First-principles data

With r2SCAN+rVV10, we obtain for the (100) face of Th$_2$BiTe$_3$ [P-4m2] a γ$_{surf}$ of 0.5 J m-2.

With r2SCAN meta-GGA, we obtain for the (120) face of AlBe$_3$PSe$_3$ [Pmc2$_1$] a γ$_{surf}$ of 0.5 J m-2.

Calculations on the (100) face of Cu$_2$SCl [P-4m2] with r2SCAN meta-GGA yield a γ$_{surf}$ of 0.4 J m-2.

Calculations on the (11-24) face of NiAs-type MgTe with r2SCAN meta-GGA yield a γ$_{surf}$ of 0.4 J m-2.

With r2SCAN meta-GGA, we obtain for the (0001) face of Hf$_3$B$_3$N [R-3m] a γ$_{surf}$ of 2.7 J m-2.

Calculations on the (0001) surface of AgBi4Te2 [P-3m1] with r2SCAN+rVV10 yield a γ$_{surf}$ of 0.2 J m-2.

When Ge (Fd-3m) is measured, the surface energy is 1.06 J/m² ({111} implied). Calculations on the (20-23) face of 4H-Ge [P6$_3$/mmc] with r2SCAN meta-GGA yield a γ$_{surf}$ of 1.1 J m-2.

With r2SCAN+rVV10, we obtain for the (30-31) face of NF$_3$ [P6$_3$mc] a γ$_{surf}$ of 0.1 J m-2.

With r2SCAN meta-GGA, we obtain for the (010) surface of Ba4La4AlTi7O21N3 [P1] a γ$_{surf}$ of 1.2 J m-2.

Calculations on the (11-20) surface of Cd6InSb4I3 [R3] with r2SCAN meta-GGA yield a γ$_{surf}$ of 0.2 J m-2.

Calculations on the (210) surface of IrAsTe [P213] with r2SCAN+rVV10 (remark: may be polar) yield a γ$_{surf}$ of 1.7 J m-2.

Calculations on the (001) face of Ga$_2$OF$_4$ [P2$_1$/c] with r2SCAN meta-GGA yield a γ$_{surf}$ of 0.5 J m-2.

Calculations on the (111) face of SnPtLu [F-43m] with DFT-LDA yield a γ$_{surf}$ of 1.3 J m-2.

Calculations on the (10-1) face of ordered Sr$_2$AgHg$_{0.5}$Cd$_{1.5}$V$_3$O$_{12}$ [P1] with r2SCAN meta-GGA (remark: perhaps lowered by a distortion) yield a γ$_{surf}$ of 0.7 J m-2.

Calculations on the (310) face of MoZr$_5$ [C2/m] with r2SCAN meta-GGA yield a γ$_{surf}$ of 1.8 J m-2.

Calculations on the (111) surface of Ta3O2 [P4/mmm] with r2SCAN meta-GGA yield a γ$_{surf}$ of 1.9 J m-2.

With r2SCAN meta-GGA, we obtain for the (001) face of Os$_2$CoP$_6$ [P-1] (no spin) a γ$_{surf}$ of 1.6 J m-2.

Calculations on the (211) surface of Ta5GaSn2 [I4/mcm] with r2SCAN meta-GGA yield a γ$_{surf}$ of 2.1 J m-2.

With r2SCAN+rVV10, we obtain for the (10-16) face of WSe$_2$ [P6$_3$mc] (remark: may be polar) a γ$_{surf}$ of 1.2 J m-2.

With r2SCAN+rVV10, we obtain for the (011) face of CoGeTe [Pbca] (no spin) a γ$_{surf}$ of 1.3 J m-2.

Calculations on the (001) face of PtNiO$_3$ [C2/m] with r2SCAN+U (remark: may be polar) yield a γ$_{surf}$ of 1.2 J m-2.

Calculations on the (111) face of Cd$_3$Si$_6$As$_8$ [P4$_3$32] with r2SCAN+rVV10 (remark: may be polar) yield a γ$_{surf}$ of 0.8 J m-2.

Calculations on the (311) face of AuCs [Fm-3m] with r2SCAN meta-GGA yield a γ$_{surf}$ of 0.2 J m-2.

With r2SCAN meta-GGA, we obtain for the (01-15) face of Al$_2$Pt$_5$O$_4$ [R-3m] a γ$_{surf}$ of 1.5 J m-2.